Computed values

compound  symmetry  method  remark  ΔE$_{f}$ [eV atom⁻¹]  lab value
ZnInPS  R3m  PET-OMAD-S (machine-learned potential)  -  -0.45  -
Zn$_{7}$Se$_{6}$Te  Imm2  PET-OMAD-S (machine-learned potential)  -  -0.63  -
BaAlSiF  P4/nmm  r2SCAN+D3(BJ)-ATM+SOC  -  -1.83  -
InGa$_{2}$P$_{3}$  Cmc2$_{1}$  PBEsol  -  -0.32  -
HfTiTaPd  P4mm  HSE06  doubtful: it includes the strain energy of another functional's geometry  -0.34  -
Ba$_{2}$AuAs  R-3m  PET-OMat-S (machine-learned potential)  -  -0.92  -
K$_{2}$BiIO$_{6}$  Fm-3m  r2SCAN  doubtful: two programs disagree under PBEsol  -1.25  -
BaPdRhGe$_{2}$  I-4m2  TPSS  -  -0.66  -
Ag$_{5}$Sn  P-62m  SG4  -  -0.06  -
VFeSb  F-43m  PBEsol  -  -0.27  -
MgCdSi$_{2}$P$_{4}$  I-4  MS-B86bl  -  -0.34  -
gallium arsenate  I-4  LDA  -  -1.73  GaAsO4 (P3121): formation enthalpy -240.6 kcal/mol (298 K)